First-principles data

At the rev-vdW-DF2 level, MoI3 on Mo(110) (remark: a bond is so stretched that an adsorbate may be little more than its pieces; some starts fell apart, so it may be short-lived) shows a d_min(Mo_ads-Mo_surf) of 2.44 Å, a shortest adsorbate-to-substrate I–Mo bond distance of 2.79 Å and a maximum Mo-I bond length within the adsorbate of 2.90 Å.